First-principles data

| compound | space group | case | theory | remark | result | measured |
|---|---|---|---|---|---|---|
| cubic Ba<sub>2</sub>AuP | #225 | temperature: 300 | Boltzmann equation in r2SCAN+rVV10 | - | mean lattice thermal conductivity at 300 K by the Boltzmann equation in r2SCAN 1.27 W/(m K); lattice thermal conductivity in its worst direction at 300 K by the Boltzmann equation in r2SCAN 1.27 W/(m K); ratio of the best direction's lattice thermal conductivity to the worst's at 300 K by the Boltzmann equation in r2SCAN 1.00; mean width of the phonons, as a share of their frequency, at 300 K by the Boltzmann equation in r2SCAN 3.52 %; share of the lattice thermal conductivity that is tunnelling between modes at 300 K by the Boltzmann equation in r2SCAN 7.85 % | - |
| orthorhombic Be<sub>3</sub>AlAsTe<sub>3</sub> | #31 | - | HSEsol | - | net moment 0.00 μB/atom | - |
| tetragonal AcI<sub>2</sub> | #139 | - | Meep, on r2SCAN | - | wire-grid extinction ratio at 193 nm 30.4 dB; wire-grid transmittance at 193 nm 26 % | - |
| gallium β-alumina (GaAl<sub>11</sub>O<sub>17</sub>) | - | - | r²SCAN | - | shear modulus 80 GPa; Young's modulus 208 GPa | - |
| hexagonal YSF(11-22) surface | #187 | - | r²SCAN | - | ionization energy 5.73 eV | - |
| rhombohedral BaCa<sub>3</sub>Se<sub>4</sub> | #166 | temperature: 300, bands: hse06, carriers: holes, doping: 19 | strained cells' stresses (r2SCAN+rVV10) | - | longitudinal modulus, as AMSET was given it 92 GPa | - |
| orthorhombic TmCuO<sub>3</sub> | #62 | - | r2SCAN+U+rVV10 | 4f levels left out | calculated height of the onset of absorption above the band gap 0.09 eV | - |
| tetragonal Y<sub>2</sub>W<sub>3</sub>O<sub>12</sub> | #88 | - | r²SCAN | - | net moment 0.00 μB/atom | - |
| NaNi2O4 | P2/m | - | r2SCAN+U | - | energy of formation -1.14 eV/atom | - |
| Cr3Rh2O12 | P21/c | - | r2SCAN+U with independent particles and r2SCAN+U's gap, at long wavelengths | - | long-wave birefringence by independent particles 0.117; long-wave refractive index by independent particles 3.15 | - |
| rhombohedral HfNbC<sub>2</sub> | #166 | spin-orbit: if heavy | Ziman's formula (on r2SCAN's electron-phonon coupling, with PBEsol's spin-orbit correction) | - | rise of the phonon-limited resistivity with temperature at 300 K in r2SCAN, with any correction for spin-orbit coupling 0.445 % per K | - |
| hexagonal SrClF<sub>3</sub> | #187 | - | PBE0 | - | electronic permittivity 2.20; lowest optical vibration at Γ -13 cm⁻¹; highest vibration at Γ, with the longitudinal shift 601 cm⁻¹ | - |
| rock-salt LaN | - | - | HSE06 | - | calculated least direct gap 0.74 eV | - |
| orthorhombic SeCl<sub>2</sub> | #19 | - | HSE06+D3 | with a line 67% as strong at 363 cm⁻¹ | frequency of the strongest Raman line in HSE06 73 cm⁻¹ | - |
| rock-salt GaP | - | - | r²SCAN | - | net moment 0.00 μB/atom | - |
| trigonal Cs<sub>2</sub>Au<sub>6</sub>Br(11-21) surface | #147 | - | r2SCAN+rVV10 | - | work function 3.51 eV | - |
| rutile-type ZrO<sub>2</sub> | - | temperature: 300 | r²SCAN | - | lattice thermal conductivity in its best direction at 300 K by the Boltzmann equation in r2SCAN 23.38 W/(m K); mean lattice thermal conductivity with one isotope of each element at 300 K by the Boltzmann equation in r2SCAN 18.84 W/(m K); share of the heat-carrying phonons' scattering that is by four-phonon collisions at 300 K by the Boltzmann equation in r2SCAN 6.1 %; free path beyond which half of the heat is carried at 300 K by the Boltzmann equation in r2SCAN 32.5 nm; lattice thermal conductivity along a at 300 K by the Boltzmann equation in r2SCAN 16.15 W/(m K); lattice thermal conductivity along b at 300 K by the Boltzmann equation in r2SCAN 16.15 W/(m K) | ZrO2 (phase not stated): thermal conductivity 2.09 W/(m K) (ceramic, 293 K, 3-10% porosity) |
| GaSO₃Cl₂F | No. 1 | - | BSE on r2SCAN | - | linear dichroism of the F K edge 9.94 Mb; depth of the F K edge's first peak under the conduction band by the Bethe-Salpeter equation 4.1 eV | - |
| trigonal Cd<sub>4</sub>ZnGe<sub>2</sub>Te<sub>7</sub> | #156 | - | r²SCAN | - | energy of formation -0.37 eV/atom | - |
| cubic Th<sub>4</sub>Ru<sub>7</sub>As<sub>6</sub> | #229 | - | GGA-PBEsol | - | density 11.55 g/cm³; energy above competing phases -37 meV/atom; states at Fermi level 0.36 per eV per atom | - |
| monoclinic Na<sub>4</sub>Al<sub>2</sub>TaNbO<sub>10</sub> | #6 | - | r²SCAN | - | volume 12.0 Å³/atom | - |
| Ga3GeSbAs2 | Imm2 | - | r2SCAN+rVV10 | - | density 5.43 g/cm³; energy above competing phases 44 meV/atom; cohesive energy 3.42 eV/atom | - |
| Mg3Nb2O8 | C2/m | - | r²SCAN | - | share of the positive part of the expansion at 300 K that modes with a negative Grüneisen parameter cancel, by r2SCAN 2 %; mean linear thermal expansion at 300 K in the full quasi-harmonic approximation by r2SCAN 7.8 10⁻⁶/K | - |
| cubic Ca<sub>6</sub>CuSn<sub>2</sub>N | #225 | - | r²SCAN | - | density 3.48 g/cm³; energy above competing phases 133 meV/atom; cohesive energy 3.43 eV/atom | - |
| monoclinic HfZr<sub>2</sub>N<sub>4</sub>(203) surface | #12 | - | r²SCAN | - | surface energy 1.61 J/m2 | - |
| thiogallate-type CdAl<sub>2</sub>S<sub>4</sub> | - | - | HSE06 | - | calculated band gap 4.03 eV | band gap 4.2 eV (tetragonal, approximate) |
| BaLaThCu3Sb4 | I212121 | - | r2SCAN+rVV10 | - | net moment 0.00 μB/atom | - |
| rhombohedral BeGa<sub>2</sub>O<sub>4</sub> | #148 | temperature: 300 | r²SCAN | - | lattice thermal conductivity along c at 300 K by the Boltzmann equation in r2SCAN 19.44 W/(m K); ratio of the lattice thermal conductivity to the linear expansion at 300 K in r2SCAN 9.70 MW/m | - |
| C10H17 | P-1 | scheme: MBD, parts: chains | HSE06+TS (on r2SCAN+D3's structures) | - | binding energy of chains in HSE06+TS 85 meV/Å | - |
| orthorhombic ZnAlRhO<sub>4</sub> | #74 | - | r²SCAN | - | electronic permittivity by r2SCAN 4.80 | - |
| trigonal PbCu<sub>2</sub>SiS<sub>4</sub> | #152 | - | HSE06 | - | net moment 0.00 μB/atom | - |
| W5B4C | P-4m2 | - | r²SCAN | - | bulk modulus 363 GPa | - |